Calculated properties

| crystal | space group | functional | maximum local moment m_max [μB] | volume magnetization μ0M [T] | FM stabilisation energy against the most favourable competing order [meV per magnetic atom] |
|---|---|---|---|---|---|
| V5O6 | P-1, #2 | r2SCAN+U | 1.99 | 0.00 | -195 |